DFT results

hexagonal Ba₂AgAuBi₂ (space group #187), superlattice, 1/1 stacking | revPBE | calculated band-gap energy 0.0 eV
AlInB2N4 (space group P3m1), 1 + 1 superlattice | MACE-MPA-0 (machine-learned potential) | elastic tensor component C44 81.07 GPa
tetragonal In₄Al₂PNSb₄ (space group #115), superlattice, 2/2 stacking | DFT-PBEsol | mean density of states in a window of roughly ±0.4 eV centred on EF 0.141 states/eV per atom
cubic TiWCo₄ (space group #216) | MACE-MPA-0 (machine-learned potential) | cell volume per atom 12 A^3/atom
MoTe₂, freestanding sheet, 2L, parallel orientation, Te eclipsing Te | DFT (LDA) | VBM depth below vacuum 5.1 eV
rhombohedral In₂AlGaO₆ (space group #146), superlattice, 2/2 stacking | SevenNet-l3i5 (machine-learned potential) | cell volume per atom 11 A^3/atom
cubic Rh (space group #225) | AM05 | mean density of states in a window of roughly ±0.4 eV centred on EF 1.334 states/eV per atom
2H-GaAs | GLLB-SC | effective mass of electrons 0.05 m0; vs lab value: GaAs (F-43m): electron mass = 0.07 m_e (band edge)
trigonal HfZrSn₂S₄Se₄ (space group #156), superlattice, 1/1 stacking | HSE06@PBE | calculated band-gap energy 1.3 eV
monoclinic Sn₂STe (space group #6) | DFT-PBE | avg. NN distance (Sn) 2.671 angstrom
BN, freestanding sheet, two monolayers in the same orientation, nitrogen above boron | rev-vdW-DF2 | calculated band-gap energy 4.4 eV
orthorhombic RbCuS₂ (space group #63) | PET-OMAD-S (machine-learned potential) | arithmetic mean of the Voigt and Reuss shear moduli 5.22 GPa | isotropic Young's modulus in the Voigt–Reuss–Hill (VRH) scheme 14.28 GPa | maximum phonon frequency at Γ (simulation cell) 388.1 1/cm | Hill-averaged Poisson ratio 0.368 | polycrystalline longitudinal sound velocity 2.950 km s⁻¹ | polycrystalline transverse sound velocity 1.350 km s⁻¹
CoCuGaAs (space group Pmn21) | DFT-PBE | a-axis length 3.361 angstrom | b-axis lattice constant 5.752 angstrom | lattice constant c 5.896 angstrom | calculated density 7.784 g/cm3 | mean NN distance 2.359 angstrom | average distance from Ga to its 8 nearest neighbors 2.643 angstrom
monoclinic RuPtNi₂Si₄ (space group #6) | DFT-PBEsol | cell volume per atom 13 A^3/atom
GeSb₂S₄, freestanding sheet, two monolayers in the same orientation, sulfur above germanium | rev-vdW-DF2 (remark: doubtful) | work function Φ 6.2 eV
orthorhombic CdHgSSe (space group #16), superlattice, 2/2 stacking | PET-MAD-S 1.6 (machine-learned potential) | enthalpy of formation -0.5 eV atom⁻¹